{"formula": "2H-GaP", "case": "temperature: 300, bands: hse06, carriers: holes, doping: 19", "xc": "r2SCAN's bands fitted to HSE06's (with spin-orbit coupling)", "E_g of the adopted band structure in HSE06 with spin-orbit interaction [eV]": 2.14}
{"formula": "Ag2SiO3", "sg": "P2_12_12_1, no. 19", "xc": "r²SCAN", "enthalpy of formation [eV/atom]": -1.56}